Compound & Symmetry & Theory & Computed minimum direct energy gap [eV] \\
\hline
tetragonal K$_{6}$Au$_{4}$BrCl & I4/mmm, no. 139 & DD-RSH-CAM & 1.229 \\